compound  symmetry  case  theory  remark  result
Cl1 Cr1 I2  -  2D sheet  WC  -  E_vac − E_VBM 5.88 eV
(0 1 0)-oriented Cd1 Mg2 O4 Zn1 surface  Amm2  12.0 Å film  DFT (PBE)  -  mean nearest-neighbour distance 1.983 Å; separation of the film's two opposite outermost atomic planes 10.86 Å; min. internuclear distance 1.895 Å
double perovskite Cs2AgSbCl6  -  neutral Cs vacancy defect, 30-atom cell  DFT (PBE)  -  calculated widest DOS gap near the Fermi level E_F 1.439 eV; calculated HOMO-LUMO energy gap ΔE_HL 0.000 eV
Mo1 Si6 W2  C222  vanadium-for-W substitution, 1 in 8  DFT-LDA  doubtful: it includes the strain energy of another functional's geometry  substitution energy -0.84 eV
S4 Si1 Sn1  P-4m2  neutral Si on the S site (next to 2 Si), 24-atom cell, from the pure elements  PBE+D3(BJ)  -  formation energy 2.70 eV
LiBaBi  P-6m2  (11-20) surface, 9.7 Å film  PBE+rVV10L  doubtful: it includes the strain energy of another functional's geometry  specific surface energy 0.69 J m⁻²
Ge3 Si5 W4  Amm2  neutral Si on the W site (next to 2 Ge and 8 Si), 24-atom cell  DFT (PBEsol)  -  density of electronic states g(E) within roughly 0.4 eV on either side of the Fermi level 0.280 states/eV per atom
Ba3 O12 Sn4 Sr1  Im-3m  -  SevenNet-l3i5 (machine-learned potential)  -  formation energy -2.18 eV atom⁻¹